Calculations on substitutional Cu (on Co sites) at the Σ9 (221)[1-10] symmetric tilt grain boundary of cubic fluorite CoSi<sub>2</sub> (solute on the Co site 0.6 Å away from the interface plane, boundary area of 1.27 nm² per solute atom) with r²SCAN (remark: not checked against measurements) yield an impurity segregation energy with respect to a substitutional lattice site in bulk CoSi<sub>2</sub> (negative if bound) of -0.05 eV.